Simulation summary

According to MACE-MPA-0 (machine-learned potential), MoFe2Pt3 in P4/mmm (-2.4% biaxial strain in the (001) plane) has a volume per atom of 14.1 Å^3/atom.
At the EAM (force field) level, TiCoCu in I4mm (+2.4% biaxial strain in the (001) plane) (remark: doubtful: it relaxed to a cell whose proportions differ from the given one's by over 8%) shows a volume per atom of 13.6 Å^3/atom.